Calculated properties

formula  space group  case  method  remark  result
(2×1)-reconstructed Si0.5Ge0.5(100) with each dimer atom capped by a single H  -  O atom (in O3Ru; bonded to Ru; one of 2 alike) of reacted RuO4 (split into O3Ru (on Ge and Si) and O (on Si)), at a coverage of 0.82/nm²  r2SCAN+rVV10  one random arrangement of the alloy; other products may be lower  bonded O–Ru distance 1.68 Å; z coordinate relative to the highest non-hydrogen atom of the slab without adsorbate 0.5 Å
beta-Si3N4  P63/m  B on Si's site next to C on Si's site, charge 0, spin 1/2, about C1 symmetry, nucleus: B with 4 N at 1.56 to 1.80 Å, part of the defect, 4.08 Å from the atom with the most spin  HSE06  in a test radical the isotropic part was over 25% off the all-electron value  a_iso(¹¹B) -0.03 MHz; A_dip(¹¹B) (A∥ = A_iso + 2A_dip) 0.30 MHz
H-covered Si(001)-2×1, with one As atom just under the site  -  reaction H* + H* → H2(g) (recombinative desorption) at the two atoms of one dimer (Si-H and Si-H), 2.36 nm² cell  RPBE//r2SCAN+rVV10  not checked against measurements; its electronic state is in doubt  ΔE_rxn (separated products) 0.99 eV; E_rxn, adsorbed final state, no desorption 1.02 eV; energy cost of desorbing the gaseous product from the surface -0.02 eV
low-density a-InGaZnO4 (ρ = 5.53 g/cm³)  -  Ga atom (bonded to 4 O; 3.80 Å from the defect) at an O vacancy holding two H (charge +2; as one H on metal and a hydroxyl; the missing O was bonded to 2 In and 2 Zn; nearest metals In at 1.9 Å, In at 2.1 Å, Zn at 2.4 Å, Zn at 3.1 Å and Ga at 3.6 Å)  HSE06 on r2SCAN geometries  such values missed their lab check; a learned potential made the glass  ⁷¹Ga quadrupolar coupling constant C_Q 18.7 MHz
zinc-blende GaP  F-43m  Zr on Ga's site  r2SCAN  the spin is unsure  unpaired-spin count for q = +1 0.0; unpaired-spin count for q = 0 1; unpaired-spin count for q = -1 2; μ_Zr in the PAW sphere at defect charge state q = 0 0.52 Bohr magnetons; μ_Zr in the PAW sphere at defect charge state q = -1 0.84 Bohr magnetons
TiN(100) (clean surface)  -  reaction SiMe2(NMe2)2 → C6H17N2Si* + H* (by C-H scission, with the H going to the surface's N; SiMe2(NMe2)2 = bis(dimethylamino)dimethylsilane), 10 Pa gas pressure, 1.16 nm² cell  transition-state theory on rev-vdW-DF2//r2SCAN+rVV10  this method missed its lab check on sticking probabilities; the product can fall back, so it assumes a further step that takes 1 s; with estimated vibrations  log10 of the net turnover frequency in s⁻¹ at 150 °C, neglecting competing reactions -16.4; log10 of the net turnover frequency in s⁻¹ at 250 °C, neglecting competing reactions -16.3; log10 of the net turnover frequency in s⁻¹ at 350 °C, neglecting competing reactions -16.1; log10 of the net turnover frequency in s⁻¹ at 450 °C, neglecting competing reactions -16.0
Si–N scission reaction between F⁻ and a water-solvated silicon nitride cluster (Si(OH)F2-NHSiH3)  -  3 extra explicit H2O, [etchant] = 1 M, associative pathway  DLPNO-CCSD(T)/CBS//B3LYP-D4 plus ωB97M-V/SMD solvation  this method missed its lab check  Gibbs free energy of association of the separated reactants into the reactant complex at 25 °C 18.1 kJ/mol; Gibbs activation energy ΔG‡ of TS1 measured from the separate reactants (2 H transfers with formation of the Si-O bond, 25 °C) 55.0 kJ/mol; free-energy difference at 25 °C (first intermediate, an adduct, minus separated reactants) 24.0 kJ/mol; G_rel of the 2nd TS (2 H transfers, T = 25 °C, zero at isolated reactants) 50.8 kJ/mol; relative Gibbs energy of the adduct INT2 (25 °C, separated reactants as zero) 10.2 kJ/mol; free energy of the Si–F bond-forming transition state TS3 relative to the isolated reactants at 25 °C 52.4 kJ/mol
a single Al adatom at a close-packed step of Mo(110)  -  -  r2SCAN+rVV10  this method missed its lab check on metal adatoms; the slab's magnetism may be an artefact  atomic adsorption energy at the ascending step edge, relative to the free atom (negative if bound) -5.025 eV